Simulation summary

## InGaSe2, sheet, +2% uniaxial strain along a shortest lattice vector
revPBE results
lowest optical phonon frequency at Γ (imaginary shown as negative): 44.08 1/cm